According to DFT-PBE, AsB₂N (space group #115) has an enthalpy of formation of 0.12 eV/atom.